Calculations on a (100)-oriented tetragonal CsHF2 surface (thickness t = 12.2 Å) with r2SCAN yield an electron affinity of 0.72 eV.
With SevenNet-0 (machine-learned potential), we obtain for TiVSi4 (No. 22) a B_0 of 167 GPa.